Simulation summary

crystal  symmetry  functional  remark  CBM effective mass [m_0]
Ca$_3$Sc$_2$O$_6$  I4/mmm  r²SCAN  -  1.51
ordered AcAl$_{0.5}$In$_{0.5}$Te$_2$  Pm  r2SCAN+SOC  -  0.39
Cs$_2$HfCl$_2$I$_4$  C2/m  DFT-LDA  doubtful  0.98
Cs2NaInBr3Cl3  Fmm2  DFT-LDA  -  0.35